Calculated properties

hexagonal NiTa3S6 (nickel tantalum sulfide) (P6322, hexagonal)
functional: DFT-r2SCAN
total magnetic moment per atom: 0.00 μB per atom

orthorhombic Co3SbTe2 (Cmcm, orthorhombic)
functional: DFT-r2SCAN
total magnetic moment per atom: 0.67 μB per atom